DFT results

Q: What does DFT (r2SCAN) give for half-Heusler PtScSn?
A: The ΔE_f is -1.11 eV/atom.

Task: estimate the r²SCAN+rVV10 result for Cl₃KV [#2].
Answer: ΔE_f -2.01 eV/atom
Measurements on Cl3KV (phase not stated) find a formation enthalpy of -235.1 kcal/mol.

Q: What does DFT (r2SCAN) give for NiO₂Rb [#63]?
A: The ΔE_f is -1.32 eV/atom.

Task: estimate the DFT (r2SCAN) result for Mn3Ga2O8 [P-1].
Answer: ΔE_f -1.91 eV/atom

Q: What does r²SCAN+U give for GaO₃V [#161]?
A: The ΔE_f is -2.31 eV/atom.

Task: estimate the DFT (r2SCAN) result for Ar₂F₆PTl [#164].
Answer: ΔE_f -2.15 eV/atom

Q: What does r²SCAN+rVV10 give for AlCsSTe [#71]?
A: The ΔE_f is -1.27 eV/atom.

Task: estimate the DFT-PBE result for EuGa [Cmcm].
Answer: ΔE_f -0.49 eV/atom

Task: estimate the r²SCAN+U result for Ac₄Mn₃NiO₁₂ [#148].
Answer: ΔE_f -2.93 eV/atom

Q: What does DFT (r2SCAN) give for As₂GeK₂ [#72]?
A: The ΔE_f is -0.52 eV/atom.

Task: estimate the r²SCAN+U result for CaCo₂O₄ [#59].
Answer: ΔE_f -1.88 eV/atom

Q: What does DFT (r2SCAN) give for CdCsS₃Y [#160]?
A: The ΔE_f is -1.69 eV/atom.

Task: estimate the HSEsol result for Li2BaAs2 [Immm].
Answer: ΔE_f -0.73 eV/atom

Task: estimate the DFT (r2SCAN) result for Rb2ReF6 [P-3m1].
Answer: ΔE_f -2.78 eV/atom

Q: What does DFT-PBE give for CoSi₂Tb [#63]?
A: The ΔE_f is -0.76 eV/atom.

Task: estimate the hybrid DFT (HSE06) result for Cl₆CrMo [#162].
Answer: ΔE_f -1.28 eV/atom